Simulation summary

Formula  Space group  Theory  Remark  Result
TmPdZn  P-62m, #189  r2SCAN meta-GGA  -  volume 18.7 Å³ per atom
MoCo₂  Cmcm, #63  r2SCAN meta-GGA  -  avg. Bader charge (Mo) 0.48 e; avg. Bader charge (Co) -0.24 e
SrCaPt2Sn4  Amm2  r2SCAN meta-GGA  -  bare plasma frequency ωpl 4.49 eV; r.m.s. Fermi speed 7.88 ×10⁵ m/s; electrical resistivity times electron MFP 20.1 ×10⁻¹⁶ Ω m²; ħω_p,min 4.28 eV; maximum plasma frequency 4.76 eV; product of bulk resistivity and mean free path (ρ0λ) along the optimal axis 16.7 ×10⁻¹⁶ Ω m²
Ca₂ZnGe₂O₇  P-42₁m, #113  r2SCAN meta-GGA  -  avg. Bader charge (Ca) 1.66 e; avg. Bader charge (Zn) 1.32 e; avg. Bader charge (Ge) 2.39 e; avg. Bader charge (O) -1.35 e
Tl₃PbU₃Se₈  R-3m, #166  r²SCAN+rVV10  -  U local moment 2.24 μB
Hf₃IrZn₂  P-3m1, #164  r2SCAN meta-GGA  -  occupation n_5d per Hf atom 3.3; centre of gravity of the occupied Hf 5d states with respect to the Fermi energy -2.83 eV; occupation n_5d per Ir atom 7.9; centre of gravity of the occupied Ir 5d states with respect to the Fermi energy -3.78 eV; occupation n_3d per Zn atom 9.9; centre of gravity of the occupied Zn 3d states with respect to the Fermi energy -7.97 eV
Tl₂MnIn₂Cl₆  C2/m, #12  HSE06 hybrid DFT  -  max abs(m) in Mn atomic spheres 4.51 μB
Sr₃Au₄In₂  C2/m, #12  r2SCAN meta-GGA  metallic, and in good metals electrons carry most of the heat  ratio of bulk modulus to shear modulus 3.52; compressional wave velocity 2.86 km/s; vt 1.30 km/s; vm 1.46 km/s; characteristic Debye temperature Θ 146 K; theoretical minimum κL 0.34 W/m·K